Calculated properties

We ran DFT (r2SCAN) on a Zn atom (bonded to 4 O at 1.90 to 2.19 Å) in am-InGaZnO₄ (defect-free quenched configuration #2) (remark: such values missed their lab check; a learned potential made the glass) and found that its ⁶⁷Zn quadrupole coupling C_Q (eQV_zz/h) is -31.8 MHz and its quadrupolar asymmetry parameter ηQ is 0.63.
When a Zn atom (bonded to 4 O; 2.90 Å from the defect) at an O vacancy holding one H (charge +1; as H on metal; the missing O was bonded to 1 In and 2 Zn; nearest metals Zn at 1.8 Å, In at 2.0 Å, Zn at 2.8 Å, Zn at 2.9 Å and Zn at 3.0 Å) in amorphous In-Ga-Zn-O (In:Ga:Zn = 1:1:2) is calculated with DFT (r2SCAN) (remark: such values missed their lab check; a learned potential made the glass), the ⁶⁷Zn quadrupole coupling C_Q (eQV_zz/h) is 27.7 MHz and the quadrupolar asymmetry parameter ηQ is 0.23.
When a Zn atom (bonded to 4 O; to 5 O without the defect; 2.65 Å from the defect) at an O vacancy holding two H (charge +2; as one H on metal and a hydroxyl; the missing O was bonded to 2 In, 1 Ga and 1 Zn; nearest metals Ga at 1.7 Å, In at 2.2 Å, Zn at 2.6 Å, In at 2.7 Å and Ga at 3.7 Å) in amorphous In-Ga-Zn oxide (In:Ga:Zn = 1:3:2) is calculated with DFT (r2SCAN) (remark: such values missed their lab check; a learned potential made the glass), the ⁶⁷Zn quadrupole coupling C_Q (eQV_zz/h) is 27.1 MHz and the quadrupolar asymmetry parameter ηQ is 0.17.
When a Zn atom (bonded to 4 O; 3.02 Å from the defect) at an O vacancy holding two H (charge 0; as two H on metals; the missing O was bonded to 1 In and 3 Zn; nearest metals Zn at 1.9 Å, Zn at 2.1 Å, Zn at 2.2 Å, In at 2.3 Å and Zn at 3.0 Å) in amorphous In-Zn oxide (In:Zn = 1:3) is calculated with LAK on r2SCAN geometries (remark: such values missed their lab check; a learned potential made the glass), the ⁶⁷Zn quadrupole coupling C_Q (eQV_zz/h) is 9.6 MHz.